Calculated properties

1. anatase TiO2 [I41/amd], F on O's site: r²SCAN with HSE06 band edges (remark: a further charge may be stable; this method missed its lab check) highest stable charge q 1 e, lowest stable charge state q 0.00 e